Computed values

Task: estimate the harmonic transition-state theory on r²SCAN+rVV10//rev-vdW-DF2 result for the elementary step AlH(CH3)2I* + * → AlH(CH3)I* + CH3* on Al-terminated Al3Ta(110) (remark: the same calculation in rev-vdW-DF2 missed its lab check on barriers).
Answer: log₁₀ of the forward rate constant k_f (s⁻¹) at 200 °C 5.3, log₁₀ of the forward rate constant k_f (s⁻¹) at 300 °C 6.4, log₁₀ of the forward rate constant k_f (s⁻¹) at 400 °C 7.2 and lg(k_rev/s⁻¹) at 300 °C, site-normalised, unit coverages 2.2

Task: estimate the LAK on r²SCAN geometries result for a Ga atom (bonded to 5 O; 2.51 Å from the defect) at interstitial H (charge -1; as a hydroxyl; nearest metals Ga at 2.5 Å, Ga at 2.5 Å, Ga at 2.8 Å, Ga at 3.0 Å and Ga at 3.0 Å) in amorphous-phase Ga2O3 (remark: such values missed their lab check; a learned potential made the glass; metals trap two of the electrons, and in HSE06 such forms are almost never as stable as charge +1; includes a lasting rearrangement of the glass).
Answer: ⁷¹Ga quadrupolar coupling constant C_Q -19.5 MHz

Task: estimate the optB88-vdW//rev-vdW-DF2 result for Ti(C2H5)CpCl2 adsorbed on Al-terminated γ-TiAl(110) (remark: the same calculation in rev-vdW-DF2 missed its lab check).
Answer: E_form using solid Ti and CH4, HCl and H2 gases as references 2.28 eV

Q: What does rev-vdW-DF2 give for MoOCl4 adsorbed on Si-terminated hexagonal MoSi2(10-11)?
A: The adsorption-induced change in zero-point energy is 0.02 eV, the Bader net charge Q_ads is -2.42 e, the Δφ on adsorption at 1.07 nm² per adsorbate is 0.47 eV and the top harmonic vibrational frequency of the adsorbed species is 588 cm⁻¹.

Q: What does DFT (PBEsol) give for the band of the antisymmetric C-H stretch of CH3 bonded to Si (the higher in wavenumber of 2 such; 3 modes per cell) at the reacting site after the step SiMe3(NMe2) → SiMe3* + NMe2* on clean alpha-Al2O3 (0001) (slab model with a cell area of 1.4 nm²) (remark: not checked against measurements; the product may have lower forms; rough, from few k-points)?
A: The IR intensity per cell summed over both in-plane directions is 0.9 km/mol.

Task: estimate the r²SCAN on PBEsol geometries result for randomly distributed substitutional Ru on Al sites in RuAl [Pm-3m] (11.8 defects per 100 lattice sites, i.e. 24% of the Al sublattice) (remark: run without spin, though such a defect may be magnetic).
Answer: estimated relative weight of Ru states in the Fermi-level PDOS 99 % and estimated relative weight of Al states in the Fermi-level PDOS 1 %

Task: estimate the HISS result for a near-interface carbon interstitial in SiO2/4H-SiC(11-20) (within the a-SiO2 film, 4.7 Å away from interface no. 1, (2 O, 1 Si)-coordinated at net charge +2, (1 O, 2 Si)-coordinated at net charge -2) (remark: one site in one model; one charge is only metastable; not converged with the cell's size; the same calculation in HSE06 missed its lab check).
Answer: ε(-1/-2) − E_VBM, 4H-SiC 4.14 eV

Task: estimate the scalar-relativistic ωB97M-V result for the Be + Co system (two neutral atoms in free space) (b = 0 trajectory on the lowest electronic state found, as a function of relative translational energy) (remark: not checked against measurements).
Answer: distance of closest approach at 1 eV 1.490 Å, distance of closest approach at 3 eV 1.320 Å, distance of closest approach at 10 eV 1.094 Å, distance of closest approach at 30 eV 0.870 Å, distance of closest approach at 100 eV 0.652 Å and distance of closest approach at 300 eV 0.4625 Å

Task: estimate the optB88-vdW//rev-vdW-DF2 result for the reaction SiCH3* → CH3* + Si* on Si-terminated PtSi(011) (axes b < a < c) (remark: not checked against measurements).
Answer: ΔE_rxn (species adsorbed separately) -0.29 eV

Task: estimate the ωB97M-V/SMD//B3LYP-D4 with no outer waters result for [TeO2F4]2- in aqueous media (octahedral coordination, spin singlet).
Answer: IAO charge on Te 2.87 e, IAO charge per coordinated F (avg.) -0.67 e and IAO charge q(O_oxo), mean per ligand -1.1 e

Q: What does DFT (PBEsol) give for the band of the C-C stretch of CH bonded to two C (mixed with the bend of CH bonded to two C; skeletal bend at Si bonded to C and three O; the 3rd highest in wavenumber of 4 such; one mode per cell) at the reacting site after the step O-H* + SiPh(OMe)3 → O-SiPh(OMe)2* + MeOH on (101)-oriented alpha-cristobalite SiO2 with 4.9 Q3 Si-OH surface sites per nm² (slab model with a cell area of 1.6 nm²) (remark: not checked against measurements; the product may have lower forms)?
A: The per-cell infrared absorption intensity for light polarized normal to the surface is 0.7 km/mol.

Q: What does PBEsol on rescaled r²SCAN geometries give for a free-standing 1.71 nm thick (100) film of PtAl [P213] (14 atomic layers, both faces Al/Pt-terminated and cut 0.92 Å above the next Al/Pt layer) (remark: this method missed its lab check on elements' work functions)?
A: The electron work function is 4.51 eV.

Q: What does a mean-field microkinetic model on optB88-vdW//rev-vdW-DF2 (worse than guessing on published processes) give for thermal atomic layer deposition of molybdenum on Mo(321) from bis(cyclopentadienyl)molybdenum dihydride with NH3 as the co-reactant (doses: 10 Pa for 2 s then 100 Pa for 10 s, with 5 s purges) (remark: this model missed its lab check; every site acts as a step edge in the model; the precursor already loosens a ligand as it lands; the model has no sink for the precursor's carbon, so any that stays limits growth; saturation is unsure, as dense layers rebuild the surface; no growth of Mo, with solid C favoured; that may be false, as this functional puts deposition too far uphill; not yet steady)?
A: The net Mo growth per cycle at 100 °C is 0.00 atoms/nm².

Q: What does transition-state theory on rev-vdW-DF2//r²SCAN+rVV10 give for the reaction SiH2I2 → SiH2I* + I* (opening one of the surface's Si-Si bonds) on H-terminated Si(100)-(2×1), one H per surface dimer atom (10 Pa gas pressure, 1.18 nm² cell) (remark: this method missed its lab check on sticking probabilities; with estimated vibrations)?
A: The log10[k(250 °C)/s⁻¹] for the adsorbed precursor state reacting is -3.4.

Q: What does LAK on r²SCAN geometries give for an In atom (bonded to 5 O at 2.10 to 2.21 Å) in InGaZnO4 in a low-density amorphous state at 4.75 g/cm³ (melt-quench model no. 4, without defects) (remark: such values missed their lab check, which had only other elements; a learned potential made the glass)?
A: The ¹¹⁵In quadrupole coupling C_Q (eQV_zz/h) is -172 MHz.

Q: What does optB88-vdW//rev-vdW-DF2 give for the dissociation of SiHCl* into SiH* and Cl* on the Si-terminated TiSi(210) surface (lattice parameters b < c < a) (remark: the same calculation in rev-vdW-DF2 missed its lab check)?
A: The forward barrier E_a,fwd, referenced to the adsorbed reactant is 0.08 eV.

Q: What does ωB97M-V//PBE0-D3(BJ) give for the gas-phase reaction Ti(CF3)Cl3 → TiCl3 + CF3?
A: The bond dissociation enthalpy at 298 K is 181.2 kJ mol⁻¹, the G(products) − G(reactants) at 298 K and 1 bar is 129 kJ mol⁻¹, the G(products) − G(reactants) at 500 K and 1 bar is 92 kJ mol⁻¹ and the G(products) − G(reactants) at 700 K and 1 bar is 56 kJ mol⁻¹.

Task: estimate the optB88-vdW//rev-vdW-DF2 result for Ti(NH3)F4* dissociation to Ti(NH3)F3* + F* on the TiN(100) surface exposing both N and Ti (remark: the same calculation in rev-vdW-DF2 missed its lab check).
Answer: forward barrier E_a,fwd, referenced to the adsorbed reactant 1.48 eV

Q: What does DFT-LDA give for bilayer HfSe2 in the antiparallel AbC CbA configuration (2 GPa pressure applied perpendicular to the layers, first letter is the lowest site, anion sites in capitals) (remark: not checked against measurements)?
A: The energy (enthalpy) with respect to AbC AcB stacking is 129.58 meV per unit cell and the spacing of the atomic planes bounding the van der Waals gap is 3.262 Å.

Task: estimate the r²SCAN-D4//ωB97X-D3(BJ) result for the gas-phase dissociative ionization e⁻ + ZrCp(OH) → Zr(OH) + Cp⁺ + 2 e⁻ (remark: not checked against measurements).
Answer: thermodynamic threshold (T = 0 K) 12.82 eV

Q: What does r²SCAN-D4//PBE0-D3(BJ) give for the gas-phase reaction CH3CH2CCH → CH2CCH + CH3?
A: The reaction enthalpy at 298 K is 283.2 kJ mol⁻¹.

Q: What does RPBE//rev-vdW-DF2 give for CH2C(C)C(C)CH on Ru(10-11) (remark: the same calculation in rev-vdW-DF2 missed its lab check)?
A: The formation energy w.r.t. CH4(g) + H2(g) is 7.71 eV.

Q: What does TASK on r²SCAN geometries give for the (110) APB in GaSb [F-43m] (image separation of 30 Å) (remark: not checked against measurements)?
A: The calculated band gap of the perfect crystal is 0.866 eV.

Task: estimate the B2GP-PLYP-D3(BJ)//ωB97X-D3(BJ) result for the gas-phase dissociative electron attachment e⁻ + SiH(NHMe) → Si(NHMe)⁻ + H (remark: not checked against measurements; a ground state's spin is unsure).
Answer: thermodynamic threshold (T = 0 K) 3.15 eV